Hf2LaBaO6 (space group P4/mmm, No. 123) / MACE-MPA-0 (machine-learned potential) / lowest q = 0 optical phonon frequency ν_opt (minus sign if imaginary): -76.56 cm-1
Mg2Cd2Zn2SO5 (space group C2) / PBEsol / lowest q = 0 optical phonon frequency ν_opt (minus sign if imaginary): 76.10 cm-1
Ag2Sc3Mg (space group P4/mmm, No. 123) / HSE06 / lowest q = 0 optical phonon frequency ν_opt (minus sign if imaginary): 75.33 cm-1
Al3Mn5 (space group Im-3m, No. 229) / HSE06 / lowest q = 0 optical phonon frequency ν_opt (minus sign if imaginary): 34.79 cm-1
ordered YSc0.5In0.5N2 (space group Cmmm, No. 65) / PET-MAD-S 1.6+D3(BJ) (machine-learned potential) / lowest q = 0 optical phonon frequency ν_opt (minus sign if imaginary): 97.86 cm-1
LiK2I2Br (space group Immm, No. 71) / PET-OMat-S (machine-learned potential) / lowest q = 0 optical phonon frequency ν_opt (minus sign if imaginary): -129.3 cm-1
NaGeAs (space group R3m, No. 160) / PET-OMat-S (machine-learned potential) / lowest q = 0 optical phonon frequency ν_opt (minus sign if imaginary): 97.06 cm-1 / average lattice thermal conductivity at 300 K: 3.895 W/(m K) / κ_lat ⊥ c at 300 K: 5.044 W/(m K) / κph ∥ c at 300 K: 1.597 W/(m K) / directionally averaged lattice thermal conductivity at 300 K without isotope scattering: 3.966 W/(m K)
MgIn2PbCl6 (space group R3) / PET-MAD-S 1.6 (machine-learned potential) / lowest q = 0 optical phonon frequency ν_opt (minus sign if imaginary): 23.14 cm-1
Fe2Pt5Ni (space group I4/mmm, No. 139), -2.4% equibiaxial strain in (001) / MACE-MPA-0 (machine-learned potential) / lowest q = 0 optical phonon frequency ν_opt (minus sign if imaginary): 62.23 cm-1
YMg2Si2 (space group P4/mmm, No. 123), -0.8% equibiaxial strain in (001) / PBEsol / lowest q = 0 optical phonon frequency ν_opt (minus sign if imaginary): 152.1 cm-1
BiLa3Sc4O12 (space group P1, No. 1), -2% equibiaxial strain in (001) / PBEsol / lowest q = 0 optical phonon frequency ν_opt (minus sign if imaginary): 33.80 cm-1 / relative permittivity εr (electronic contribution, averaged over directions): 5.436 / polarization-averaged long-wavelength refractive index: 2.332
TaHfSi2C4 (space group P3m1, No. 156) / r²SCAN / lowest q = 0 optical phonon frequency ν_opt (minus sign if imaginary): 61.92 cm-1
chalcopyrite AlCuTe2, -3% equibiaxial strain in (100) / PBEsol / lowest q = 0 optical phonon frequency ν_opt (minus sign if imaginary): 51.51 cm-1
Ga3BiTe6 (space group R3m, No. 160) / rVV10 / lowest q = 0 optical phonon frequency ν_opt (minus sign if imaginary): -47.04 cm-1
PtV3Hf2 (space group R-3m, No. 166), uniaxial [0001] strain of +1.5%, laterally clamped / HSE06 / lowest q = 0 optical phonon frequency ν_opt (minus sign if imaginary): 104.4 cm-1
Ni2LaSrSb2 (space group P-3m1, No. 164) / SevenNet-l3i5 (machine-learned potential) / lowest q = 0 optical phonon frequency ν_opt (minus sign if imaginary): 70.54 cm-1